Computed values

According to r²SCAN+rVV10, a rhombohedral Pt$_3$Te$_4$(0001)/orthorhombic LaYO$_3$(110) stack (remark: this method failed a lab check: work of separation) has a work per unit area to separate the interface into two free surfaces of 0.477 J/m2.

At the r²SCAN+rVV10 level, a B1 LiF(100)/rhombohedral CdCl$_2$(0001) stack shows a work per unit area to separate the interface into two free surfaces of 0.193 J/m2, a shortest interatomic distance across the interface of 3.03 Å and an interfacial dipole of -0.213 eV.

According to r²SCAN+rVV10, a cubic ZnSe(110)/orthorhombic CsPbBr$_3$(010) stack has a work per unit area to separate the interface into two free surfaces of 0.412 J/m2, a shortest interatomic distance across the interface of 2.55 Å and an interfacial dipole of 0.228 eV.

According to r²SCAN+rVV10, a tetragonal Zr$_3$Te(100)/rhombohedral Ni$_3$Se$_2$(10$\bar{1}$1) stack has a work per unit area to separate the interface into two free surfaces of 2.57 J/m2, a shortest interatomic distance across the interface of 2.42 Å and a Φ(film) − Φ(substrate) of -1.38 eV.

According to r²SCAN+rVV10, a hexagonal AlN(11$\bar{2}$0)/rhombohedral NaNO$_3$(10$\bar{1}$1) stack, lattice match 2 has a work per unit area to separate the interface into two free surfaces of 0.754 J/m2, a shortest interatomic distance across the interface of 1.91 Å and an interfacial dipole of 1.08 eV.

At the r²SCAN+rVV10 level, a cubic KMgF$_3$(100)/orthorhombic perovskite BaTiO$_3$(010) stack, lattice match 3 shows a work per unit area to separate the interface into two free surfaces of 0.858 J/m2, a shortest interatomic distance across the interface of 2.02 Å and an interfacial dipole of -0.0259 eV.

According to r²SCAN+rVV10, P63/mmc Co(0001) on Fm-3m Ni(111) has a work per unit area to separate the interface into two free surfaces of 5.05 J/m2, a shortest interatomic distance across the interface of 2.46 Å and a Φ(film) − Φ(substrate) of 0.140 eV.

At the r²SCAN+rVV10 level, a cubic LiBr(110)/tetragonal BaSrTi$_2$O$_6$(100) [perovskite (110)] stack, lattice match 3 shows a work per unit area to separate the interface into two free surfaces of 1.18 J/m2, a shortest interatomic distance across the interface of 1.80 Å and an interfacial dipole of -0.203 eV.

According to r²SCAN+rVV10, R3m InGaZnO4(11-20) on F-43m BeSe(110) has a work per unit area to separate the interface into two free surfaces of 1.21 J/m2, a shortest interatomic distance across the interface of 1.53 Å and an interfacial dipole of -1.71 eV.

At the r²SCAN+rVV10 level, Fm-3m LaS(100) on Fm-3m NdSb(100), fit 2 shows a work per unit area to separate the interface into two free surfaces of 0.888 J/m2, a shortest interatomic distance across the interface of 3.22 Å and a Φ(film) − Φ(substrate) of -1.96 eV.

At the r²SCAN+rVV10 level, rhombohedral BaSnF₆(01-12) covered by rhombohedral GaF₃(10-14) shows a work per unit area to separate the interface into two free surfaces of 1.13 J/m2, a shortest interatomic distance across the interface of 1.89 Å and an interfacial dipole of 2.13 eV.

At the r²SCAN+rVV10 level, Fm-3m Ar(100) on Fd-3m La2Hf2O7(110) shows a work per unit area to separate the interface into two free surfaces of 0.169 J/m2, a shortest interatomic distance across the interface of 3.15 Å and an interfacial dipole of -0.328 eV.